Simulation summary

Compound  Space group  Method  Result
C5H4AgF3N2O3S  C2/c  r2SCAN+rVV10  Ag 4d PDOS per atom integrated over occupied states 9.8; silver 4d band centre (filled states only, valence band top at zero) -2.37 eV; C 2p PDOS per atom integrated over occupied states 2.3; carbon 2p band centre (filled states only, valence band top at zero) -6.21 eV; O 2p PDOS per atom integrated over occupied states 4.8; oxygen 2p band centre (filled states only, valence band top at zero) -4.19 eV
Ti2BiS  R3m  r²SCAN  Ti 3d PDOS per atom integrated over occupied states 3.1; mean energy of the filled titanium 3d states measured from the Fermi level -2.34 eV; Bi 6s PDOS per atom integrated over occupied states 1.7; mean energy of the filled bismuth 6s states measured from the Fermi level -11.59 eV; Bi 6p PDOS per atom integrated over occupied states 3.6; mean energy of the filled bismuth 6p states measured from the Fermi level -3.23 eV
LaMgAg2Au4  R-3m  r²SCAN  La 5d PDOS per atom integrated over occupied states 2.2; mean energy of the filled lanthanum 5d states measured from the Fermi level -2.64 eV; La 4f PDOS per atom integrated over occupied states 0.2; mean energy of the filled lanthanum 4f states measured from the Fermi level -2.46 eV; Ag 4d PDOS per atom integrated over occupied states 9.9; mean energy of the filled silver 4d states measured from the Fermi level -4.68 eV
BaRh2In2  Fddd  r²SCAN  In 5p PDOS per atom integrated over occupied states 2.1; mean energy of the filled indium 5p states measured from the Fermi level -2.47 eV